Computed values

| Formula | Symmetry | Case | Method | Remark | Theoretical widest gap near the Fermi level [eV] | Theoretical gap between filled and empty levels [eV] |
|---|---|---|---|---|---|---|
| Rb2KMnF6 | I4/m, No. 87 | neutral missing F atom (6-fold site), 30-atom simulation cell | r²SCAN+rVV10 | - | 1.422 | 0.000 |
| TiSn3S6Se2 | P-3m1 | neutral Se vacancy, 36-atom cell | r²SCAN+D3(BJ) | doubtful: the cells may differ in a second way, such as a distortion that only some of them made, so their differences needn't come from the stated change | 0.510 | 0.510 |
| Ga3AlSe4 | P63mc | neutral Se vacancy (site 3 of 4), 48-atom cell | optB88-vdW | - | 0.383 | 0.383 |
| W2Se3Te | P2/m | I substituting for Te, 1 in 4 | LDA | - | 0.549 | 0.000 |